Calculated properties

SnGe4Si7 (Cm) by PBEsol → unit-cell parameter a 14.70 Å, cell length b 3.937 Å, c lattice constant 9.445 Å, ρ 3.830 g/cm^3, average nearest-neighbor distance 2.396 Å, angle β between the conventional lattice vectors a and c 106.0 deg
Mg<sub>5</sub>CaP<sub>4</sub> (P-3m1) by r2SCAN+D4 → hole effective mass (harmonic mean over directions) 0.357 m0
Ga<sub>5</sub>Co<sub>6</sub>Hf (Cmmm), (010) slab, film thickness 6.1 Å by r2SCAN (remark: doubtful) → DOS near E<sub>F</sub> (about ±0.2 eV) 0.387 states/eV per atom, spin polarization near E<sub>F</sub> -26.24 %, largest single-site spin moment (m<sub>max</sub>) 1.622 Bohr magnetons
Cu<sub>2</sub>AgMg (I4/mmm) by HSE06 → DOS near E<sub>F</sub> (about ±0.2 eV) 0.240 states/eV per atom, average band velocity magnitude at E<sub>F</sub> 14.38 10⁵ m/s
AlAu<sub>2</sub>Pd<sub>2</sub> (I4/mmm), (101) slab, film thickness 8.6 Å by r2SCAN → work function φ 4.53 eV
ordered GeS<sub>0.5</sub>Te<sub>0.5</sub> (Pmc2<sub>1</sub>) by r2SCAN+rVV10 → calculated largest E<sub>g</sub> near the Fermi energy 0.851 eV, calculated E<sub>gap</sub> (HOMO-LUMO) 0.851 eV
V<sub>2</sub>TaN (C2/m), (001) slab, film thickness 11.3 Å by PBEsol+DMFT → maximum PM-phase persistent d-shell moment 1.425 Bohr magnetons, instantaneous d-shell moment (maximum over sites) 2.336 Bohr magnetons, quasiparticle mass renormalisation 1.864
Co<sub>5</sub>W (P-62m) by HSE06 → calculated energy gap 0.00 eV
wolframite-type NiMoO4 (P2/c), Rh substituting for Ni, 1 in 4 by r2SCAN+rVV10 (remark: not the ground state) → total spin magnetic moment of the cell 5 Bohr magnetons, largest single-site spin moment (m<sub>max</sub>) 1.612 Bohr magnetons
AuNb<sub>4</sub> (C2/m), (100) slab, film thickness 13.4 Å by LDA → DOS near E<sub>F</sub> (about ±0.2 eV) 1.212 states/eV per atom
Zr5Ag (P4/mmm) by PET-OMat-S (machine-learned potential) (remark: without LO-TO splitting) → highest Γ-point phonon frequency 189 cm-1
BaSnF6 (Fm-3m) by HSE06 → calculated min. direct gap 8.136 eV
Zr8Ga4CN3 (P-3m1) by HSE06 → DOS near E<sub>F</sub> (about ±0.4 eV) 0.279 states/eV per atom
Cr<sub>3</sub>Ti<sub>2</sub>Hf<sub>2</sub>N<sub>7</sub> (R3m), As<sub>N</sub> center (site 6 of 7), doped with 4.76% arsenic by r2SCAN (remark: doubtful) → DOS near E<sub>F</sub> (about ±0.4 eV) 0.314 states/eV per atom, spin polarization near E<sub>F</sub> -19.25 %, total spin magnetic moment of the cell 19.21 Bohr magnetons, largest single-site spin moment (m<sub>max</sub>) 2.532 Bohr magnetons
Pt2B (P63/mmc), Ta substituting for Pt, 1 in 16 by r2SCAN+SOC → substitution energy E<sub>sub</sub> -0.52 eV
Sc2AlB3N6 (P31m) by PBEsol → electron effective mass m* 1.22 m0